Calculated properties

(02-21)-oriented rhombohedral In2Hg3Se3S3 surface (space group R3)
functional: r2SCAN+rVV10
surface energy γ: 0.41 J m-2

triclinic TcSn8Al15O32 (space group P1)
functional: r2SCAN
volume: 14.2 A^3/atom

BaAgInSn2 (space group I-4m2)
functional: r2SCAN
E_form: -0.43 eV atom⁻¹

(11-1)-oriented monoclinic ordered GeSe0.2S0.8 surface (space group C2/m)
functional: r2SCAN+rVV10
surface energy γ: 0.30 J m-2

cubic Tc2WSc (space group Fm-3m)
functional: r2SCAN
remark: the magnetic order is undecided
net spin moment: 0.07 μ_B/atom

Ca3Ag2Zn2P4 (space group P-3m1)
functional: r2SCAN
mass density: 4.40 g/cc
formation energy ΔEcp relative to the most competing phases: 42 meV/atom
energy of cohesion: 3.41 eV atom⁻¹

SmPd2Ga (space group Pnma)
functional: r2SCAN
E_form: -0.92 eV atom⁻¹

orthorhombic Ni4Sr3As4 (space group Immm)
functional: r2SCAN
net spin moment: 0.00 μ_B/atom

monoclinic GaCaBaF7 (space group P21/c)
functional: r2SCAN
net spin moment: 0.00 μ_B/atom

tetragonal AuY5Te4 (space group I4/m)
functional: r2SCAN+rVV10
calculated band gap: 0.00 eV

(013)-oriented orthorhombic Zn4Sr3Ge4 surface (space group Immm)
functional: r2SCAN
surface energy γ: 0.84 J m-2

rhombohedral GaHgSbTe (space group R3m)
functional: HSE06+D3
E_form: -0.18 eV atom⁻¹

monoclinic Ca5Si2N6 (space group C2/c)
functional: r2SCAN+rVV10
rigidity modulus: 54 GPa
modulus of elasticity in tension: 139 GPa

trigonal HgSbP (space group P3m1)
functional: HSE06
calculated smallest valence-to-conduction band separation at the same k-point: 1.57 eV

CuNbO3 (space group R3c)
functional: r2SCAN+U
net spin moment: 0.00 μ_B/atom

triclinic PtCd15Hg8Se16S8 (space group P1)
functional: r2SCAN+rVV10
volume: 27.1 A^3/atom